DFT results

Calculations on the reaction S-S + H2 → S-H + H-S of one molecule with one S-S bond in amorphous GeS2 (at one 2.06 Å bond picked for a low transition state, for a low product and as typical, with the attacked S bonded to 1 S and 1 Ge, and the leaving S to 1 S and 1 Ge at an angle of 101° to the bond, at the transition state) with r2SCAN+rVV10 (remark: a learned potential made the glass; other bonds change too) yield a Bader charge of the attacked S of -0.22 e, a Bader charge of the leaving S of -0.69 e, a Bader charge of the molecule's attacking H of -0.14 e and a Bader charge of the transferred H of 0.16 e.